| Formula | Space group | System | Theory | Remark | Result |
|---|---|---|---|---|---|
| zinc-blende FeN | F-43m | - | DFT-LDA | - | density of states within about 0.2 eV of the Fermi energy 0.707 states/eV per atom; average vF 3.503 10⁵ m/s |
| trigonal SnSTe | P3m1, No. 156 | - | rVV10 | - | density of states within about 0.2 eV of the Fermi energy 0.476 states/eV per atom; average vF 4.351 10⁵ m/s; relative energy vs. the P2/m polymorph 40.93 meV per atom |
| trigonal TiNbInC | P-3m1, No. 164 | - | r²SCAN | - | density of states within about 0.2 eV of the Fermi energy 0.318 states/eV per atom; Voigt–Reuss–Hill shear modulus 107.2 GPa; polycrystalline Young's modulus (Hill) 260.9 GPa; elastic modulus C11 308.3 GPa; elastic modulus C12 77.49 GPa; elastic modulus C13 84.23 GPa |
| tetragonal Mn2Co4AlGe | P4/mmm, No. 123 | +1.5% axial strain in the [001] direction | DFT-LDA | - | density of states within about 0.2 eV of the Fermi energy 0.427 states/eV per atom; degree of spin polarisation around EF 92.65 %; largest local magnetic moment (spin contribution) 2.734 Bohr magnetons |
| hexagonal LiNi5 | P-62m, No. 189 | - | MS0 | - | density of states within about 0.2 eV of the Fermi energy 0.949 states/eV per atom; degree of spin polarisation around EF -67.77 %; largest local magnetic moment (spin contribution) 0.729 Bohr magnetons |
| orthorhombic Cr2TaMoC4 | Pmm2, No. 25 | +0.75% axial strain in the [010] direction | GGA-PBEsol | - | density of states within about 0.2 eV of the Fermi energy 0.473 states/eV per atom; E(ε) − E(0) 1.128 meV per atom; σ (uniaxial, tension positive) 5.364 GPa |
| tetragonal V2RhCo | P4/mmm, No. 123 | - | DFT-LDA | - | density of states within about 0.2 eV of the Fermi energy 1.169 states/eV per atom; average vF 3.137 10⁵ m/s |
| tetragonal Hf2VSi2 | P4/mbm, No. 127 | - | SCAN+rVV10 | - | density of states within about 0.2 eV of the Fermi energy 0.461 states/eV per atom |
| tetragonal HfIr5Al4 | P4/mmm, No. 123 | +2.25% axial strain in the [001] direction | HSE | - | density of states within about 0.2 eV of the Fermi energy 0.120 states/eV per atom |
| tetragonal Ca2Mo2NO5 | P4/mmm, No. 123 | lattice parameters set to Sr2Mo2NO5 values | DFT-LDA | - | density of states within about 0.2 eV of the Fermi energy 0.250 states/eV per atom |
| cubic TiMo4In | F-43m, No. 216 | lattice parameters set to TiFe4In values | GGA-PBEsol | - | density of states within about 0.2 eV of the Fermi energy 0.653 states/eV per atom; Voigt–Reuss–Hill shear modulus 151.0 GPa; polycrystalline Young's modulus (Hill) 413.6 GPa; elastic modulus C11 695.0 GPa; elastic modulus C12 445.7 GPa; elastic modulus C44 171.6 GPa |
| orthorhombic Zr3NbTi2Ge4 | Amm2, No. 38 | ε_biax = -1.6% in the (100) plane | r²SCAN | - | density of states within about 0.2 eV of the Fermi energy 0.762 states/eV per atom; E(ε) − E(0) 7.488 meV per atom; mean biaxial stress (tension positive) -4.211 GPa |
| orthorhombic Nb2WTa5 | Imm2, No. 44 | - | r²SCAN+rVV10 | - | density of states within about 0.2 eV of the Fermi energy 1.151 states/eV per atom |
| Cr3C2 | Cmcm | - | HSE12 | - | density of states within about 0.2 eV of the Fermi energy 0.362 states/eV per atom |
| trigonal VMoSiC3 | P3m1, No. 156 | - | GGA-PBEsol | - | density of states within about 0.2 eV of the Fermi energy 0.469 states/eV per atom |
| monoclinic Mn2SiGe | P2_1, No. 4 | ε_biax = +0.8% in the (001) plane | r²SCAN | - | density of states within about 0.2 eV of the Fermi energy 0.384 states/eV per atom; degree of spin polarisation around EF -22.79 %; largest local magnetic moment (spin contribution) 2.487 Bohr magnetons |
| tetragonal Fr2CuF5 | P4/mmm, No. 123 | - | r²SCAN | doubtful: the average over energy may be far from the value at the Fermi level itself, and can even change the other way | density of states within about 0.2 eV of the Fermi energy 0.378 states/eV per atom |
| orthorhombic Zr2Co3NiSi4 | C222, No. 21 | - | r²SCAN | - | density of states within about 0.2 eV of the Fermi energy 0.434 states/eV per atom; degree of spin polarisation around EF 3.54 %; Voigt–Reuss–Hill shear modulus 113.9 GPa; polycrystalline Young's modulus (Hill) 284.2 GPa; largest local magnetic moment (spin contribution) 0.487 Bohr magnetons; Poisson's ratio (Voigt–Reuss–Hill average) 0.247 |
| tetragonal Ru4Pd4Ni | I4/mmm, No. 139 | +1% axial strain in the [001] direction | LDA (VWN) | - | density of states within about 0.2 eV of the Fermi energy 1.469 states/eV per atom |
| Au2Ge | Fm-3m | - | GGA-PBEsol | - | density of states within about 0.2 eV of the Fermi energy 0.392 states/eV per atom; average vF 10.36 10⁵ m/s; Voigt–Reuss–Hill shear modulus 13.87 GPa; polycrystalline Young's modulus (Hill) 39.99 GPa; elastic modulus C11 127.2 GPa; elastic modulus C12 106.7 GPa |
| PbSn2HgTe4 | Cmmm | - | rSCAN | - | density of states within about 0.2 eV of the Fermi energy 0.184 states/eV per atom |
| cubic Sc3FeN | Pm-3m, No. 221 | - | MS2 | - | density of states within about 0.2 eV of the Fermi energy 0.737 states/eV per atom; degree of spin polarisation around EF -14.64 %; largest local magnetic moment (spin contribution) 2.214 Bohr magnetons |
| tetragonal Ta3Mo4 | I4/mmm, No. 139 | lattice parameters set to Ta3V4 values | r²SCAN | - | density of states within about 0.2 eV of the Fermi energy 0.487 states/eV per atom |
| YCo2B2 | I4/mmm | on the lattice of YCo2P2 | GGA-PBEsol | - | density of states within about 0.2 eV of the Fermi energy 0.676 states/eV per atom |